Bi1 S2 Sb3 Te4 (space group Cm, no. 8), (010) slab, 4.2 Å film / LDA / E_vac − E_VBM 4.9 eV